{"compound": "N2H4 on Rh(211) with 1.7 hfac nm⁻² preadsorbed", "system": "1.78 nm² cell, hfac: hexafluoroacetylacetonate", "method": "rev-vdW-DF2", "remark": "the layer rearranges into a higher form than its reference, and a lower one may exist; the layer has a lower arrangement that the search missed; the search may have missed a lower arrangement of the layer", "shortest N-Rh distance (adsorbate N, surface Rh) [Å]": 2.13, "longest intra-adsorbate N-H bond length [Å]": 1.06, "internal N-N bond length of the adsorbate [Å]": 1.46}